Computed values

monoclinic ordered Mg$_{0.25}$Zn$_{0.125}$Cd$_{0.625}$O (#8); r2SCAN+rVV10 (remark: doubtful: it includes the strain energy of another functional's geometry); formation energy referenced to the Cmc21 phases of MgZn$_3$O$_4$ and MgCd$_3$O$_4$ 7.104 meV atom⁻¹
trigonal ordered W$_{0.5}$Mo$_{0.5}$Al$_5$ (#149), neutral aluminum vacancy (VAl) (site 5 of 5), 36-atom simulation cell; rSCAN (remark: doubtful: the average over energy may be far from the value at the Fermi level itself, and can even change the other way); average DOS within approximately ±0.4 eV of the Fermi level 0.250 states/eV per atom
trigonal PtSb$_2$(10-10) slab (#164), 10.4-Å-thick slab; GGA-PBE; WF 4.44 eV
LiC (Immm), (010) surface, 9.6 Å film; r²SCAN; electron affinity 3.14 eV
W2SiGe3 (Amm2); PET-MAD-S 1.6 (machine-learned potential); volume 14.6 Å^3/atom
zinc-blende CdS(110) slab, 4.2-Å-thick slab; GGA-PBE; ionization potential 5.99 eV [experiment: CdS (phase not stated): ionisation energy 6.7 eV (single crystal, (110) face, 1x1 surface)]
trigonal ordered Al$_{2.5}$Ga$_{0.5}$N$_2$As (#157); HSE06@PBE; calculated band gap 0.98 eV
monoclinic ordered Sn$_{0.25}$Si$_{0.25}$Ge$_{0.5}$ (#8); GGA-PBEsol; volume 24.5 Å^3/atom
trigonal ordered Ge$_{0.75}$Si$_{0.25}$ (#156), neutral germanium vacancy (VGe) (site 5 of 9), 36-site supercell, μ_Ge at the Ge-rich limit; GGA-PBEsol (remark: doubtful: it includes the strain energy of another functional's geometry); E$_f$ 2.52 eV
WReS2Te2 (Pm); r2SCAN+rVV10 (remark: doubtful: it includes the strain energy of another functional's geometry); E$_{form}$ -0.28 eV/atom
orthorhombic NbCrP (#62), zirconium substitutional on niobium (ZrNb), 25% Zr doping; GGA-PBE; avg. dopant–NN distance (13 neighbors) 2.861 angstrom
trigonal La$_3$YO$_6$(11-20) slab (#156), 3.8-Å-thick slab; r2SCANh; calculated smallest direct gap 3.966 eV
Pb3S2Se (P-3m1), (11-20) surface, 8.4 Å film; LAK (remark: doubtful: it includes the strain energy of another functional's geometry); surface energy 0.23 J/m^2
zinc-blende Si$_{0.5}$Sn$_{0.5}$, neutral tin vacancy (VSn), 32-site supercell, μ_Sn at the Sn-rich limit; PBE+rVV10L (remark: doubtful: it includes the strain energy of another functional's geometry); E$_f$ 2.91 eV
monoclinic GeSi$_2$O$_6$ (#5), aluminum substitutional on germanium (AlGe), 1 in every 4 substituted; GGA-PBE; total magnetic moment per cell 1 Bohr magnetons; maximum local spin moment 0.154 Bohr magnetons
1T-SnS$_2$, 2D form, 3L; r2SCAN+D3(BJ); electron affinity 5.19 eV [experiment: SnS2 (P-3m1): electron affinity 4.16 eV (single crystal, 300 K, slight surface contamination, possible band bending, XPS and IPES)]
SnSiC2 (P3m1), Ga substituting for Si (site 4 of 4), 8.33% Ga; GGA-PBE; a-axis length 3.354 angstrom; c-axis lattice parameter 22.14 angstrom; avg. dopant–NN distance (4 neighbors) 2.129 angstrom; ΔV$_{atom}$/V$_{atom}$ 0.782 %
monoclinic NiFe(100) slab (#12), 12.3-Å-thick slab; PET-OMat-S (machine-learned potential); surface energy 2.05 J/m^2
orthorhombic GeS (Pnma), sheet, 3 layers; LDA; energy of cleavage 0.54 J/m^2
tetragonal Ag$_4$WO$_4$(110) slab (#139), 9.9-Å-thick slab; r²SCAN; surface energy 0.47 J/m^2
half-Heusler ScNiSb (#216), neutral scandium antisite on the nickel site (ScNi), 24-atom simulation cell; mBJ; calculated E$_{gap}$ (HOMO-LUMO) 0.000 eV
rhombohedral ordered Ga$_{0.2}$Al$_{0.8}$As (#160), germanium substitutional on arsenic (GeAs) (site 2 of 5), 1 in every 15 substituted; r²SCAN (remark: doubtful: it includes the strain energy of another functional's geometry); substitution energy 2.18 eV
WMoGeSi3 (Amm2), (010) surface, 4.6 Å film; PBE+rVV10L (remark: doubtful); average DOS within approximately ±0.2 eV of the Fermi level 0.737 states/eV per atom
tetragonal BiSi$_2$TaO$_8$(100) slab (#119), 3.4-Å-thick slab; GGA-PBE; surface energy 0.66 J/m^2
orthorhombic TaMo (#65), manganese substitutional on molybdenum (MnMo), 12.5% Mn doping; optB88-vdW; average DOS within approximately ±0.4 eV of the Fermi level 0.708 states/eV per atom
orthorhombic ordered W$_{0.25}$Mo$_{0.75}$S$_2$ (#25), neutral molybdenum vacancy (VMo) (site 2 of 3), 24-atom simulation cell; PBE+D3(BJ) (remark: doubtful: the moment doesn't fit the electron count, so bands are partly filled on this k-mesh); total magnetic moment per cell 0.990 Bohr magnetons; maximum local spin moment 0.244 Bohr magnetons
monoclinic ordered BeSiAs$_{1.5}$P$_{0.5}$ (#6), antimony substitutional on silicon (SbSi) (next to 2 As and 2 P), 1 in every 8 substituted; GGA-PBEsol; substitution energy 1.18 eV
hexagonal NbGe$_2$(0001) slab (#180), 6.8-Å-thick slab; r²SCAN (remark: doubtful: it includes the strain energy of another functional's geometry); surface energy 1.94 J/m^2
orthorhombic ordered Ge$_{0.5}$SiSn$_{0.5}$C (#44); PET-OMat-S (machine-learned potential); E$_{form}$ 0.23 eV/atom
Ge5SiAsP5, neutral As-on-P antisite (site 3 of 5) in a sheet, 36-atom cell; GGA-PBEsol (remark: doubtful); electron affinity 4.04 eV
trigonal ordered Hg$_{0.5}$Zn$_{0.5}$Se(11-20) slab (#156), 6.2-Å-thick slab; PET-OMAD-S (machine-learned potential); surface energy 0.23 J/m^2
orthorhombic Ta$_2$WTiSi$_4$ (#25), neutral tantalum vacancy (VTa) (next to 6 Si, 2 Ta and 4 W), 32-atom supercell, referenced to the pure elements; r2SCAN+rVV10 (remark: doubtful: it includes the strain energy of another functional's geometry); E$_f$ 2.33 eV